First-principles data

DFT (r2SCAN) run on SiC (space group P63mc), B_i at the Si-terminated core of the 90° Shockley partial of a basal-plane dislocation, 4H polytype, Burgers vector 1/3⟨1-100⟩, line along ⟨11-20⟩, glide plane (0001), core structure: glide set, with the single-period reconstruction, one defect per 12.3 Å of line (remark: this method missed its lab check in Si) finished: dislocation binding energy of the defect with charge +1, positive if attractive = 3.12 eV, dislocation binding energy of the defect with charge 0, positive if attractive = 4.45 eV, dislocation binding energy of the defect with charge -1, positive if attractive = 4.70 eV
dielectric-dependent r²SCAN hybrid on r²SCAN geometries run on GaAs (space group F-43m), substitutional Al on the Ga site at the Ga-core 90° Shockley partial, Burgers vector 1/6⟨112⟩, line along ⟨110⟩, glide plane (111), core structure: glide set, with the double-period reconstruction, one defect per 16.0 Å of line (remark: the same calculation in r2SCAN missed its lab check in Si) finished: dislocation binding energy of the defect with charge 0, positive if attractive = 0.03 eV